Simulation summary

crystal; symmetry; system; method; remark; result
the reaction AlCpI2* → AlI2* + (Cp)* on Al-terminated Ni2Al3(10-11); -; -; RPBE//rev-vdW-DF2; -; transition-state energy relative to the gas-phase reactant -0.66 eV
clean Ge(100)-p(2×2) buckled-dimer surface after addition of 4.7 F atoms per nm²; -; recoil ejection of GeF from the surface, 6.046 eV center-of-mass recoil of GeF along the outward normal, with its Ge atom 1.64 Å below the highest atom and 3 Ge-Ge bonds to the substrate, cell area 1.28 nm², T = 0 K, one trajectory; r²SCAN molecular dynamics; -; "atomic-sphere magnetic moment of the GeF group at t = 165.71 fs 0.18 μ_B; atomic-sphere magnetic moment of the GeF group at t = 208.21 fs 0.26 μ_B"
wurtzite AlN; No. 186; tungsten at the aluminum position, charge +2, spin 1/2, about Cs symmetry, nucleus: Al with 4 N at 1.87 to 1.96 Å, 3.23 Å from the atom with the most spin; PBEsol on HSE06 geometries; the isotropic part lacks core polarization; "a_iso(²⁷Al) 29.4 MHz; ²⁷Al anisotropic hyperfine constant b (A∥ = a + 2b) 3.14 MHz"
sphalerite SeZn; -; selenium on the zinc site, total magnetization (μB): 0 for q = +2, 1 for q = +1; HSE06 hybrid DFT; such energies were too low in their lab check; "vertical transition energy for radiative electron capture, initial charge state +2 1.27 eV; E_abs for hole photoemission to the valence band from q = +2 (vertical) 1.15 eV"